{"compound": "Zr4Pd3PtIn8", "space_group": "I4/mmm", "method": "r2SCAN+SOC", "remark": "doubtful: it includes the strain energy of another functional's geometry", "formation energy [eV/atom]": -0.52}
{"compound": "Cu3PtLa4", "space_group": "Pmm2", "method": "r²SCAN", "formation energy [eV/atom]": -0.44}
{"compound": "Cu4Au5Ge", "space_group": "P4/mmm", "method": "BEEF-vdW", "remark": "doubtful: it includes the strain energy of another functional's geometry", "formation energy [eV/atom]": 0.02}
{"compound": "SnCd5ZnO8", "space_group": "Immm", "method": "SevenNet-l3i5 (machine-learned potential)", "formation energy [eV/atom]": -1.17}